crystal	system	functional	remark	stretching force constant between C and Al (the nearest Al) [eV/Å²]	stretching force constant between C and Al (the 2nd to 3rd nearest Al) [eV/Å²]	stretching force constant between C and Al (the 4th nearest Al) [eV/Å²]
wurtzite AlN	C atom occupying a N lattice site, neutral, 1 unpaired electron	DFT (PBEsol)	from a small supercell, whose images affect the defect strongly; rough, as a distortion around the defect is nearly unstable; the force constants are rough; sensitive to a small gap between the defect's levels	12.1	9.8	5.1